Calculated properties

Formula & Space group & Method & Result \\
\hline
I$_{7}$TeZr$_{3}$ & P3m1 & HSE06 & largest magnitude of the magnetisation integrated over one Zr-centred atomic sphere 0.60 μB \\
Ag$_{2}$Au$_{8}$Zn & C2/m & r2SCAN & imaginary part of the interband dielectric function at 0.5 eV 92; imaginary part of the interband dielectric function at 0.75 eV 45; imaginary part of the interband dielectric function at 1 eV 17; imaginary part of the interband dielectric function at 1.25 eV 8.0; imaginary part of the interband dielectric function at 1.5 eV 4.4; imaginary part of the interband dielectric function at 2 eV 2.1 \\
Ca3CoGa3 & C2/m & r2SCAN & number of 3d electrons per cobalt atom in filled states 7.8; barycentre of the filled part of the Co 3d band referenced to the Fermi energy -2.04 eV; number of 4s electrons per gallium atom in filled states 1.4; barycentre of the filled part of the Ga 4s band referenced to the Fermi energy -6.09 eV; number of 4p electrons per gallium atom in filled states 2.9; barycentre of the filled part of the Ga 4p band referenced to the Fermi energy -1.75 eV \\
C$_{11}$H$_{6}$As$_{2}$Fe$_{3}$O$_{9}$ & Cmc2$_{1}$ & r²SCAN+rVV10 & E$_{form}$ -0.52 eV atom⁻¹ \\
Hf$_{3}$InTi$_{2}$ & Cmmm & r2SCAN & Hf 5d PDOS at E$_{F}$ (states/eV/Hf atom) 0.68; Ti 3d PDOS at E$_{F}$ (states/eV/Ti atom) 0.63; In 5s PDOS at E$_{F}$ (states/eV/In atom) 0.012; In 5p PDOS at E$_{F}$ (states/eV/In atom) 0.27 \\
Cl$_{8}$Rb$_{2}$Th & C2/m & r²SCAN+rVV10 & electron DOS mass m$_{de}$ 17 m0; electron effective density of states (Nc) at 300 K 1.7e+21 per cm³; energy separation to the next conduction band 1.55 eV; hole effective mass 4.1 m0; hole DOS effective mass 3.7 m0; effective DOS N$_{v}$ (T = 300 K) 1.8e+20 per cm³ \\
EuPdTl2 & Cmcm & r2SCAN & Drude plasma energy ħΩ_p 4.16 eV; rms electron group velocity at E$_{F}$ 5.21 ×10⁵ m/s; ρ$_{0}$ × λ 16.1 ×10⁻¹⁶ Ω m²; minimum unscreened plasma frequency 4.00 eV; ω$_{p}$,max 4.43 eV; resistivity scaling figure of merit ρλ for the best axis 13.9 ×10⁻¹⁶ Ω m² \\
HKNO$_{2}$P & R$\bar{3}$ & r²SCAN + spin-orbit coupling & energy separation of the spin-split valence bands 0.00 meV; spin-splitting parameter α of the valence band 0.00 eV Å; spin splitting Δ$_{CB}$ 0.00 meV; spin-splitting coefficient α for conduction electrons 0.00 eV Å \\
Al$_{3}$Ca$_{3}$RhSi$_{2}$ & P$\bar{6}$2m & r2SCAN & average Bader volume of Ca 13.3 Å^3; average Bader volume of Rh 33.2 Å^3; average Bader volume of Al 13.1 Å^3; average Bader volume of Si 33.0 Å^3 \\
Ir$_{2}$TaZr & Amm2 & r2SCAN & imaginary part of the interband dielectric function at 0.5 eV 29; imaginary part of the interband dielectric function at 0.75 eV 35; imaginary part of the interband dielectric function at 1 eV 33; imaginary part of the interband dielectric function at 1.25 eV 28; imaginary part of the interband dielectric function at 1.5 eV 25; imaginary part of the interband dielectric function at 2 eV 22 \\
DyNaSSe & R3m & r2SCAN & energy separation ΔE to the next valence band 0.00 eV \\
AsU$_{2}$ & P2$_{1}$/m & r2SCAN & number of 6d electrons per uranium atom in filled states 2.6; number of 5f electrons per uranium atom in filled states 3.1; barycentre of the filled part of the U 5f band referenced to the Fermi energy -0.87 eV; number of 4s electrons per arsenic atom in filled states 1.3; barycentre of the filled part of the As 4s band referenced to the Fermi energy -11.19 eV; number of 4p electrons per arsenic atom in filled states 3.2 \\
NiPt$_{14}$V & P4/mmm & r2SCAN & E$_{form}$ -0.17 eV atom⁻¹ \\
Fe$_{2}$O$_{6}$Sr$_{3}$ & R$\bar{3}$c & r²SCAN+U & m$_{e}$*[001] 0.73 m0 \\
CaPd$_{2}$Zn & R$\bar{3}$m & r2SCAN & bulk modulus K 57 GPa \\
Sr2RhAg & Amm2 & r2SCAN & nearest-neighbour bond length d(Rh–Ag) 2.71 Å; nearest-neighbour bond length d(Sr–Ag) 3.18 Å; nearest-neighbour bond length d(Sr–Rh) 3.21 Å \\
Zr2Cr4Si5 & Ibam & r2SCAN & stiffness coefficient c$_{44}$ 99.7 GPa; stiffness coefficient c$_{55}$ 74.5 GPa; stiffness coefficient c$_{66}$ 126 GPa \\
cubic H6 K1 Rb2 Rh1 & #225 & r2SCAN & number of 4p electrons per rubidium atom in filled states 6.0; Rb 4p-band center vs. VBM (occupied states) -10.18 eV; number of 3p electrons per potassium atom in filled states 6.0; K 3p-band center vs. VBM (occupied states) -13.75 eV; number of 4d electrons per rhodium atom in filled states 8.3; Rh 4d-band center vs. VBM (occupied states) -0.83 eV \\
B$_{2}$O$_{6}$PtYb$_{2}$ & P$\bar{1}$ & r2SCAN & nearest-neighbour bond length d(B–O) 1.36 Å; nearest-neighbour bond length d(Pt–O) 2.02 Å; nearest-neighbour bond length d(Yb–O) 2.19 Å \\
InPdRuZr & F$\bar{4}$3m & r2SCAN & imaginary part of the interband dielectric function at 3 eV 13; imaginary part of the interband dielectric function at 5 eV 9.6 \\
CoGa$_{2}$O$_{6}$Te & C2/c & r²SCAN+U & energy above the convex hull 59 meV per atom; density 5.81 g/cm³; formation energy with SOC -1.661 eV atom⁻¹ \\
Cl$_{3}$H$_{2}$Ti & P6$_{3}$/mmc & r²SCAN+U+rVV10 & average Bader volume of Ti 9.1 Å^3; average Bader volume of H 10.0 Å^3; average Bader volume of Cl 31.1 Å^3 \\
BaSn & I41/amd & r2SCAN & stiffness coefficient c$_{11}$ 50.6 GPa; stiffness coefficient c$_{12}$ 18.5 GPa; stiffness coefficient c$_{13}$ 15.5 GPa; stiffness coefficient c$_{33}$ 50.9 GPa; stiffness coefficient c$_{44}$ 12.2 GPa; stiffness coefficient c$_{66}$ 28.4 GPa \\
C8H8O3S & P21/c & r²SCAN+rVV10 & E$_{form}$ -0.28 eV atom⁻¹ \\